Computed values

clean W(110), reaction MoCl5 → MoCl4* + Cl* at a full inhibitor layer of 1,3-dimethylimidazol-2-ylidene (bound by IMe → C5H7N2* + ½ H2; 3.4 per nm²), 1.48 nm² cell, gas at 10 Pa | transition-state theory on optB88-vdW//r²SCAN+rVV10 (remark: not checked against measurements; an unconfirmed saddle; the inhibitors move aside, over an unknown barrier; the product can fall back, so it assumes a further step that takes 1 s; with estimated vibrations) | log₁₀ of the net reaction rate per surface site (s⁻¹) at 250 °C, side reactions ignored: 2.4 | log₁₀ of the net reaction rate per surface site (s⁻¹) at 400 °C, side reactions ignored: 2.1 | log₁₀ of the net reaction rate per surface site (s⁻¹) at 550 °C, side reactions ignored: 1.9